formula  system  method  remark  impurity scattering potential for holes (rms matrix element times cell volume) at q = 0.48 Å⁻¹ and 0.25 eV from the valence band edge [eV Å³]
InSb (F-43m) at a substitutional Sn doping level of 4.5×10²⁰ cm⁻³ (Sb-site dopant fraction x = 3.12%)  neutral dopants in a periodic supercell, lattice constants fixed at the undoped r2SCAN+rVV10 values, without SOC  r²SCAN  not checked against measurements  86